According to transition-state theory on r2SCAN+rVV10 (no better than guessing on published processes), the initial uptake of MoO2Cl2 after the inhibitor butylphosphonic acid (100 Pa; a full layer wherever it stays) on bare Mo(110) surface relative to amorphous TiO2 with 4.1 OH nm⁻² (precursor pressure at the surface 10 Pa) (remark: this method missed its lab check on sticking probabilities; first steps on ideal surfaces, not a film's selectivity; one patch of a glass that a learned potential made; this approach missed its lab check on selectivity) has a log10 of the ratio of the uptake rate on Mo(110) to that on TiO2 at 250 °C of -17.5.